Q: What does r²SCAN+rVV10 give for Ho2RhCu in P21/m?
A: The calculated density is 10.08 g/cm^3, the decomposition energy (negative if stable) is -4 meV per atom and the density of states at the Fermi energy is 0.67 per eV per atom.

Task: estimate the r²SCAN+rVV10 result for Ag₂HgSnTeS₃ in Cm.
Answer: shear elastic modulus 13 GPa and elastic modulus 35 GPa

Q: What does r²SCAN give for CeTc₄P₂ in Cmmm?
A: The magnetic moment is 0.00 μB/atom.

Q: What does r²SCAN, by a search for non-collinear orders give for Mn₂FeGe₃ in Cmmm?
A: The net moment μ_net with unconstrained spin directions is 6.20 μB per formula unit.